crystal & space group & system & method & remark & result \\
\hline
wz-Al$_{0.67}$Sc$_{0.33}$N alloyed with As at an anion fraction of 4.17% & - & zero stress, one Al$_{32}$Sc$_{16}$N$_{46}$As$_2$ special quasirandom structure (SQS) & DFT-HSE06 & this method missed its lab check & calculated band gap (counting any defect levels) 3.19 eV \\
TiSi$_2$ (titanium disilicide) & #70 & chlorine interstitial defect, a < b < c & DFT-PBEsol & not checked against measurements; a host atom left its site as it relaxed & formation energy relative to that of Cl's most stable site (extreme Ti-rich limit, where a native defect costs no energy) 4.10 eV; formation energy relative to that of Cl's most stable site (extreme Si-rich limit, where a native defect costs no energy) 2.45 eV; formation energy relative to that of Cl's most stable site (chemical potentials midway between their two extremes) 3.22 eV \\
Au adatom on Au(111), 1.5% biaxial compression & - & - & DFT-PBEsol & not checked against measurements & hopping diffusion barrier in the easiest direction 0.117 eV \\
HfO$_2$ layer on the (001) surface of germanium & - & Ge atom (bonded to 1 H at 1.52 Å and 3 Ge at 2.43 to 2.48 Å; 0.6 Å into the Ge from the interface) in a stack & DFT-HSE06 & one small model of the interface & intrinsic-atomic-orbital (IAO) charge of Ge (ground state) 0.07 e \\
N occupying the oxygen site in amorphous 2:3:1 In-Ga-Zn oxide & - & in place of an O atom that had two Ga neighbors at 1.83 and 1.87 Å and one In neighbor at 2.16 Å & HISS & a learned potential made the glass; not checked against measurements, and a related check on crystals missed; one site in one model & reaction energy of filling the O vacancy (negative if favourable) (from ½N2, charge 0 when empty and -1 when filled, Fermi level at the conduction band minimum) -0.87 eV; reaction energy of filling the O vacancy (negative if favourable) (from ½N2, charge +2 when empty and -1 when filled, Fermi level at the conduction band minimum) -1.47 eV \\
low-cristobalite SiO$_2$ (101) facet terminated by single silanols at 4.9/nm² & - & C atom (in C6H14O3V; bonded to 3 H and C; one of 4 alike) of the adsorbed product of the step O-H* + VO(OiPr)3 → O-VO(OiPr)2* + iPrOH, coverage 0.61 × 10¹⁴ cm⁻² & HSE06 ΔSCF on r2SCAN+rVV10 geometries & its lab check passed, but had no case like this; the product may have lower forms & core-level C 1s binding energy (from the vacuum level of the adsorbate-free surface, calibrated to one measured line) 290.54 eV \\
InGaZnO4 & P2/m & Hf on In's site next to a vacancy of Ga, Ga and Zn ordered in rows, charge -1, spin 1/2, on the In site with 6 O at a mean 2.19 Å, about C1 symmetry, nucleus: Hf with 7 O at 1.97 to 2.41 Å, part of the defect, 4.5 Å from the atom with the most spin & PBEsol on HSE06 geometries & the isotropic part lacks core polarization & isotropic ¹⁷⁷Hf hyperfine coupling a -0.76 MHz; axial ¹⁷⁷Hf hyperfine coupling b (A∥ = a + 2b) 0.10 MHz \\
zinc-blende gallium antimonide & - & substitutional magnesium impurity at the gallium site, N$_{defect}$ = 1e20 cm^-3, charge state -1, free-carrier scattering omitted & r2SCAN + T-matrix and Boltzmann transport & this method missed its lab check on dopants that give free carriers; the defect's scattering is probably a little low & lattice thermal conductivity at 200 K 31.4 W/(m K); lattice thermal conductivity at 400 K 17.6 W/(m K); lattice thermal conductivity at 600 K 11.9 W/(m K) \\
gas-phase reaction Sc(NiPr2)3 → ScH(NiPr2)2 + iPrN=CMe2 & - & - & r2SCAN-D4//PBE0-D3(BJ) & not checked against measurements & reaction enthalpy at 298 K 172.4 kJ/mol \\
gas-phase electron–BrF$_4$ collision process yielding the BrF$_3$⁺ fragment ion, a neutral F atom and 2 free electrons & - & - & PBE0-D3(BJ)//ωB97X-D3(BJ) & not checked against measurements & thermochemical threshold energy at 0 K 13.12 eV \\
ilmenite-structured PbHfO$_3$ & - & under stress-free conditions & DFT-PBEsol & not checked against measurements; the ilmenite-type cell's phonons weren't tested & energy relative to the perovskite phase 242.9 meV per formula unit \\
surface decomposition of SiHF$_2$* to SiHF* + F* on the Si termination of Mo$_3$Si(110) & - & - & rev-vdW-DF2 & not checked against measurements & reaction energy (each species adsorbed separately) 0.25 eV \\
Ga-Zn-O in the amorphous phase (Ga:Zn at. ratio 5:1) & - & Ga atom (bonded to 4 O; 3.01 Å from the defect) at an O vacancy holding one H (charge -1; as H on metal; the missing O was bonded to 2 Ga and 2 Zn; nearest metals Ga at 1.4 Å, Ga at 1.7 Å, Ga at 2.1 Å, Ga at 3.0 Å and Ga at 3.6 Å) & LAK on r2SCAN geometries & such values missed their lab check; a learned potential made the glass; metals trap two of the electrons, and in HSE06 such forms are almost never as stable as charge +1 & quadrupole coupling C_Q of ⁷¹Ga -11.7 MHz \\
Co at the Σ13 symmetric tilt grain boundary of fcc Cu with boundary plane (320) and tilt axis [001] & - & solute coverage of one atom per 0.69 nm² & DFT-r2SCAN & only its sign was checked against measurements & Rice-Wang change in the work of separation per solute atom (negative if embrittling) (solute left where the cleavage finds it) 0.24 eV; change in the work of separation per area (solute left where the cleavage finds it) 0.06 J/m² \\
pair of neutral Be and Zn atoms in vacuum & - & lowest electronic state found, interaction energy divided by the bare nuclear Coulomb repulsion & scalar-relativistic r2SCAN & not checked against measurements & screening function (1.4 Å apart) 0.00467; screening function (1.5 Å apart) 0.00349; screening function (1.6 Å apart) 0.00259; screening function (1.8 Å apart) 0.00145; screening function (2 Å apart) 0.000566; screening function (2.2 Å apart) 8.83e-05 \\
Co substituting for Si at the Σ11 (113)[1-10] symmetric tilt grain boundary in fluorite CoSi2 & - & one antisite atom per 0.94 nm² & DFT-PBEsol & not checked against measurements & segregation energy from a substitutional site in bulk CoSi2 (negative if bound) (most stable site) -1.23 eV \\
Cl/Ge(100)-(2×1) with Cl-Ge-Ge-Cl dimers & - & etch step (*Ge)2(*GeCl)GeCl + Br2(g) → (*Ge)2GeBrCl + *GeBrCl (Br2 breaking the Ge-Ge dimer bond), 1.28 nm² supercell & transition-state theory on r2SCAN+rVV10 & this method missed its lab check on barriers; a lower path may exist & log10 of the rate of crossing the barrier in s⁻¹ (from the gas at 1 Torr, per free site, 25 °C) -2.0; log10 of the rate of crossing the barrier in s⁻¹ (from the gas at 1 Torr, per free site, 250 °C) -0.3; log10 of the rate of crossing the barrier in s⁻¹ (from the gas at 1 Torr, per free site, 600 °C) 0.7; log10 of the rate constant of crossing the barrier in s⁻¹ (from the adsorbed state, 25 °C) 5.3; log10 of the rate constant of crossing the barrier in s⁻¹ (from the adsorbed state, 250 °C) 8.1 \\
gas-phase dissociation NiMe2⁻ → NiMe⁻ + CH3 & - & - & ωB97M-V//ωB97X-D3(BJ) & not checked against measurements; a ground state's spin is unsure & dissociation energy at 0 K 3.05 eV \\
gaseous WHCl⁻ & - & sextet, anion of: chlorohydridotungsten & ωB97M-V//ωB97X-D3(BJ) & - & electronic energy of the quartet relative to the sextet 0.18 eV \\
Cl occupying the oxygen site in amorphous 10:1:1 In-Ga-Zn oxide & - & parent site O, CN = 4: Ga 1.86 Å, In 2.18 Å, In 2.24 Å, In 2.28 Å, Fermi level: CBM, references: ½Cl$_2$, ½O$_2$ & DFT-r2SCAN & a learned potential made the glass; not checked against measurements; one site in one model; the ion has left its site, so it's more like an interstitial near a neutral vacancy; includes a lasting rearrangement of the glass & formation energy (charge -1) 2.85 eV \\
GaN (gallium nitride) & #186 & ordered substitutional alloy with Si occupying 1/8 of the N sites, hexagonal wurtzite, P3m1-symmetric Ga$_8$N$_7$Si cell with no net charge, stretched along [0001], free of lateral and shear stress & DFT-r2SCAN & - & transverse strain (along [2-1-10], at 1% tensile strain) -0.2 %; transverse strain (along [2-1-10], at 2.5% tensile strain) -0.5 %; transverse strain (along [2-1-10], at 5% tensile strain) -0.9 %; transverse strain (along [2-1-10], at 7.5% tensile strain) -1.2 %; transverse strain (along [2-1-10], at 8.8% tensile strain) -1.3 %; transverse strain (along [2-1-10], at 9.6% tensile strain) -1.4 % \\
gaseous nitrogen trifluoride (NF3) & - & N atom (bonded to 3 F), in the isolated-molecule limit & r2SCAN ΔSCF on r2SCAN+rVV10 geometries & - & core-level N 1s binding energy (from the vacuum level, calibrated to one measured line) 414.21 eV; core-level N 1s binding-energy shift (relative to N bonded to 3 H in gaseous NH3) 8.69 eV; initial-state part of the N 1s shift (relative to N bonded to 3 H in gaseous NH3) 8.69 eV; final-state (screening) part of the N 1s shift (relative to N bonded to 3 H in gaseous NH3) 0.00 eV \\
Ti on Ga's site with added H near the interface of amorphous Al2O3 on amorphous InGaZnO4 & - & 2.2 Å into the amorphous InGaZnO4 from interface 1 & DFT-r2SCAN & one site in one model; not checked against measurements & passivation reaction energy (negative if exothermic) exchanging atoms with H2 molecules (Fermi level at mid-gap of amorphous InGaZnO4) -1.52 eV \\
reaction of Si(SiH$_3$)$_2$(OH)-SiH$_3$ (a silicon cluster model) with H$_3$O⁺ in water that hydrolyzes the Si–Si bond & - & reactants plus 3 explicit H2O, etchant conc. 1 M, direct non-adduct route & ωB97M-V/SMD//B3LYP-D4 & this method missed its lab check; probably too high, as the hydronium must stay beside the bond & electronic energy of the reactant complex relative to the separated reactants -33.6 kJ/mol; electronic energy of the transition state relative to the separated reactants (Si-O forms, Si-Si breaks and 3 H transfers) 92.7 kJ/mol; electronic energy of the product complex relative to the separated reactants -104.3 kJ/mol \\
amorphous In-Ga oxide (In:Ga = 1:2) & - & O atom (neighbours In at 2.08 Å (which has 5 O), In at 2.13 Å (4 O), In at 2.23 Å (6 O); 3.17 Å from the defect) at an O vacancy (charge +1; the missing O was bonded to 1 In and 2 Ga; nearest metals Ga at 1.7 Å, In at 2.1 Å, Ga at 2.5 Å, In at 3.1 Å and Ga at 3.6 Å) & HSE06 on r2SCAN geometries & a learned potential made the glass; this form is never the stable one in HSE06 & net s spin on the atom (in its PAW sphere) 0.003 electrons; net p spin on the atom (in its PAW sphere) 0.047 electrons \\
gas-phase electron–GeH$_2$I collision process yielding the GeHI⁺ fragment ion, a neutral H atom and 2 free electrons & - & - & ωB97M-V//ωB97X-D3(BJ) & not checked against measurements & thermochemical threshold energy at 0 K 10.83 eV \\
amorphous Si$_3$N$_4$ (NH$_2$: 4.3 nm⁻², NH: 4.3 nm⁻²) & - & Hf atom (in C6H18HfN3; bonded to 3 N, and to 2 N of the surface) of the adsorbed product of the step N-H* + Hf(NMe2)4 → N-Hf(NMe2)3* + HNMe2, coverage 0.86 × 10¹⁴ cm⁻² & r2SCAN ΔSCF on r2SCAN+rVV10 geometries & not checked against measurements; one small patch, and a learned potential made the glass; the surface is metastable, as it has a lower form; the product may have lower forms; less sure for a transition metal in a compound & core-level Hf 4f7/2 binding-energy shift (relative to Hf bonded to 4 N in gaseous Hf(NMe2)4) -0.43 eV; initial-state part of the Hf 4f7/2 shift (relative to Hf bonded to 4 N in gaseous Hf(NMe2)4) 0.54 eV; final-state (screening) part of the Hf 4f7/2 shift (relative to Hf bonded to 4 N in gaseous Hf(NMe2)4) -0.97 eV \\
In-Zn-O in the amorphous phase (In:Zn at. ratio 1:2) & - & O atom (bonded to 3 In and 1 Zn; 2.74 Å from the defect) at an O vacancy (charge +2; the missing O was bonded to 3 In and 2 Zn; nearest metals Zn at 2.2 Å, In at 2.4 Å, In at 2.4 Å, Zn at 2.4 Å and In at 2.6 Å) & HSE06 on r2SCAN geometries & such values missed their lab check; a learned potential made the glass & quadrupole coupling C_Q of ¹⁷O 1.72 MHz \\
Mg2 Rh1 & #139 & - & PBEsol + Boltzmann transport & the same calculation in r2SCAN missed its lab check & phonon-limited resistivity at 373 K (along a) 8.87 μΩ cm; phonon-limited resistivity at 373 K (along c) 6.55 μΩ cm; phonon-limited resistivity at 373 K (averaged over directions) 7.93 μΩ cm \\
precursor complex in the gas-phase ligand metathesis of SiBr₄ with AlCl₃ giving SiBr₃Cl and AlBrCl₂ & - & singlet & ωB97M-V//ωB97X-D3(BJ) & not checked against measurements & enthalpy at 298 K relative to the separated reactants -33.6 kJ/mol \\
the aqueous cleavage of the Si-F bond of Si(SiH3)3-F (a cluster model of silicon after a halogen's etch) by OH⁻ & - & 2 further explicit waters, etchant at 1 mol/L, associative path & DLPNO-CCSD(T)/CBS//B3LYP-D4 plus ωB97M-V/SMD solvation & this method missed its lab check; rough, as its top isn't a saddle & Gibbs energy barrier at 25 °C (largest rise from the reactants or any minimum reached first) 36.7 kJ/mol; log10 of the Eyring rate per bond in s⁻¹ (25 °C, 1 mol/L of etchant) 6.4 \\
Ge-Si bond oxidation in an aqueous medium with ClO⁻ as the oxidant (SiGe represented by a GeH$_2$(SiH$_3$)-SiH$_3$ cluster) & - & extra explicit H2O: 3, etchant: 1 mol/L, mechanism: one-step oxidation & ωB97M-V/SMD//B3LYP-D4 & this method missed its lab check & Gibbs energy of the reactant complex relative to the separated reactants (25 °C) 31.5 kJ/mol; Gibbs energy of the transition state relative to the separated reactants (Ge-O forms, Si-O forms, Ge-Si breaks and O-Cl breaks, 25 °C) 57.2 kJ/mol; Gibbs energy of the product complex relative to the separated reactants (25 °C) -377.2 kJ/mol \\